formula & symmetry & theory & extinction ratio of the wire grid at 193 nm [dB] & wire-grid transmittance T at λ = 193 nm [%] \\
\hline
rhombohedral MgPdO$_3$ & R$\bar{3}$, No. 148 & Meep, on r²SCAN with the gap of HSE06 & 17.9 & 31 \\